Simulation summary

Q: What does r2SCAN give for Ni at the (221)[11̄0] Σ9 STGB of fcc Rh (substitutional at Rh site, 4.62 solute atoms/nm²)?
A: The shortest Ni-Rh distance is 2.59 Å, the shortest Ni-Ni distance is 2.69 Å, the Bader charge of the Ni solute is 0.24 e and the expansion normal to the boundary, relative to the clean one is -0.08 Å.